compound & symmetry & case & theory & remark & shortest Zn-Te bond (at the Zn core) [Å] & longest Zn-Te bond (at the Zn core) [Å] & Zn-Zn bond length (at the Zn core) [Å] \\
\hline
ZnTe & F-43m & Shockley partial of 90° character, b = 1/6⟨112⟩, ξ ∥ ⟨110⟩, (111) glide plane, most favourable core geometry identified, periodic array of dipoles with cores spaced 20 Å & r2SCAN & not checked against measurements; the cell has little or no gap, so it may not be converged & 2.56 & 2.80 & 2.60 \\